Simulation summary

## K₃La₃S₃TeSe₂ [Cm, no. 8]
PBEsol+D3(BJ) results
remark: doubtful: it includes the strain energy of another functional's geometry
mixing energy relative to KLaSSe and KLaSTe in the R3m structure: 4.580 meV/atom